With r²SCAN+rVV10, we obtain for the band of the bend of OH bonded to Hf and Si (one mode per cell) at the reacting site after the step Hf-O-H* + SiCl4 → Hf-O-SiCl3* + HCl (earlier: HfCl4 binds at O-H and loses Cl as HCl, then H2O replaces the grafted group's Cl with OH, releasing HCl (three times)) on Q³ α-cristobalite SiO2(101) surface (4.9 SiOH nm⁻²) (in-plane cell area of 1.6 nm²) (remark: the product may have lower forms) a share of the named motion in the band of 78 %.